DFT results

formula & space group & case & theory & remark & result & measured \\
\hline
ThSnI6 & P-31c, no. 163 & at 300 K & r2SCAN+rVV10 & - & lattice heat conductivity 0.39 W/(m K); lattice thermal conductivity κ_pure of isotopically pure material 0.39 W/(m K); lattice thermal conductivity at a grain size of 100 nm 0.36 W/(m K); lattice heat diffusivity 0.42 mm²/s; volumetric heat capacity at constant volume 0.94 MJ/(m³ K); heat-capacity-weighted anharmonic linewidth (% of frequency) 5.7 & - \\
ZnAlSbTe & R3m, no. 160 & - & r2SCAN+rVV10 & - & percent a-axis strain at 1% volumetric strain 0.34; linear strain along c (%) per 1% increase in volume 0.32 & - \\
LaY3O6 & Ia-3, no. 206 & - & r²SCAN & - & mean force-constant self-term for La 222 N/m; mean force-constant self-term for Y 236 N/m; mean force-constant self-term for O 148 N/m & - \\
Cu2HgO4 & I41/amd, no. 141 & - & r²SCAN & - & ε∞ 8.23; n 2.87; optical anisotropy Δn 0.800; below-bandgap Fresnel reflectance 0.233; high-frequency polarizability α∞ 14.7 Å³ per formula unit; largest ωLO among the polar modes 671 cm⁻¹ & - \\
Sr6Bi3O2 & I4/mmm, no. 139 & - & r2SCAN+rVV10 & - & √⟨u²⟩ per Cartesian component for Sr at 298 K 0.107 Å; √⟨u²⟩ per Cartesian component for Bi at 298 K 0.105 Å; √⟨u²⟩ per Cartesian component for O at 298 K 0.101 Å & - \\
gamma-YPS & P21/c, no. 14 & - & r²SCAN & - & frequency-pressure slope of the highest phonon mode 4.5 cm-1/GPa; mode Grüneisen parameter of the highest-frequency phonon 0.57; lowest mode Grüneisen parameter γi, excluding modes below 50 cm-1 -2.7; bulk modulus B 142 GPa & bulk modulus = 112 GPa (γ, ceramic) \\
HfMoAs & P-62m, no. 189 & - & PBEsol + spin-orbit coupling & - & dimensionless electron–phonon coupling (EPC) strength λ 0.29; share of the total EPC constant due to the three lowest-frequency phonon branches 17 %; SC transition temperature (Tc) 0.00 K; Tc (anisotropic) 0.00 K; electronic heat capacity coefficient renormalised by electron-phonon coupling 3.6 mJ/(K² mol of formula units); total density of states at EF (spin up + spin down) 0.39 per eV per atom & - \\
Ba3Sr2Si2N6 & C2/c, no. 15 & - & r²SCAN & - & √⟨u_a²⟩ of Ba at 298 K 0.101 Å; rms vibrational amplitude of Ba in the b direction at 298 K 0.095 Å; √⟨u_c²⟩ of Ba at 298 K 0.097 Å; √⟨u_a²⟩ of Sr at 298 K 0.084 Å; rms vibrational amplitude of Sr in the b direction at 298 K 0.096 Å; √⟨u_c²⟩ of Sr at 298 K 0.090 Å & - \\
Sr3GdRhO6 & R-3c, no. 167 & - & HSE & - & ε∞ 4.17; n 2.04; optical anisotropy Δn 0.178; below-bandgap Fresnel reflectance 0.117; high-frequency polarizability α∞ 19.4 Å³ per formula unit & - \\
Ni2Si & Pnma & at 300 K & r²SCAN & - & size of cubic forces relative to harmonic forces in per cent for classical thermal motion 18; four-phonon percentage of the total scattering rate of heat-carrying phonons 7; percentage of κ_lat carried by phonon coherences 8 & - \\
Si3As4 & P-43m, no. 215 & electron carriers & r2SCAN + spin-orbit coupling & The undoped crystal's own electrons and holes change the coefficient by 10 μV/K or more up to 10¹⁸ per cm³ at 600 K and up to 10¹⁹ at 900 K, and the second set's often at heavier doping and lower temperature too. Those values hang on the gap, and on giving electrons and holes the same relaxation time. r2SCAN usually makes a gap too narrow. HSE06 gives these bands a gap of 0.92 eV & thermopower at 900 K for a doping level of 1e+18 cm⁻³ -68 μV/K; thermopower at 900 K for a doping level of 1e+19 cm⁻³ -328 μV/K; thermopower at 900 K for a doping level of 1e+20 cm⁻³ -223 μV/K; thermopower at 900 K for a doping level of 1e+21 cm⁻³ -87 μV/K & - \\
YAG (yttrium aluminium garnet) & Ia-3d, no. 230 & electron carriers & r2SCAN + spin-orbit coupling & - & thermopower at 900 K for a doping level of 1e+18 cm⁻³ -646 μV/K; thermopower at 900 K for a doping level of 1e+19 cm⁻³ -448 μV/K; thermopower at 900 K for a doping level of 1e+20 cm⁻³ -253 μV/K; thermopower at 900 K for a doping level of 1e+21 cm⁻³ -73 μV/K & - \\